With PBEsol, we obtain for ordered CsRb0.5KLi0.5Bi (space group R3m, #160) a volume of 41.9 Å³ per atom.